| crystal | case | functional | remark | Bader charge of the reacting Ga atom at the transition state [e] | Bader charge of the reacting H atom at the transition state [e] | Bader charge of the reacting Mg atom at the transition state [e] |
|---|---|---|---|---|---|---|
| Al$_{0.25}$Ga$_{0.75}$N (0001) face covered with adsorbed hydrogen | reaction Mg(C5H5)2(g) + H* → MgC5H5* + C5H6(g) (exchange with a surface group; the molecule's C atom bonds to the surface group's H atom, and the rest of the molecule stays on the surface) at a surface Ga atom, H on three top atoms in four, 1.04 nm² cell | r2SCAN+rVV10 | crowded by its periodic images; one random arrangement of the alloy; other bonds change too | 0.80 | 0.05 | 1.65 |